bare (110) face of GaAs, S atom (bonded to 2 H, and to Ga of the surface) of intact adsorbed H2S, coverage 0.74 per nm² / r2SCAN ΔSCF on r2SCAN+rVV10 geometries (remark: its lab check passed, but had no case like this) / binding energy Eb of the sulfur 2p3/2 level with respect to the vacuum level of the surface without adsorbates (calibrated to one measured line): 168.53 eV
fluorinated monoclinic HfO2(-111), with 18.3 F per nm², S atom (bonded to H and C, and to Hf of the surface) of intact adsorbed BuSH, coverage 0.76 per nm² / PBEsol ΔSCF on r2SCAN+rVV10 geometries (remark: its lab check passed, but had no case like this; the surface is metastable, as it has a lower form; a bond of the surface opens) / binding energy Eb of the sulfur 2p3/2 level with respect to the vacuum level of the surface without adsorbates (calibrated to one measured line): 169.69 eV
(111) surface of iridium with 25% of its fcc hollows occupied by oxygen in a 2×2 superstructure, S atom (bonded to O and 2 Cl, and to Ir of the surface) of intact adsorbed SOCl2, coverage 0.98 per nm² / PBEsol ΔSCF on r2SCAN+rVV10 geometries (remark: at best metastable, as a reacted form is lower) / S 2p3/2 core-level binding energy relative to EF (calibrated against one experimental peak): 165.61 eV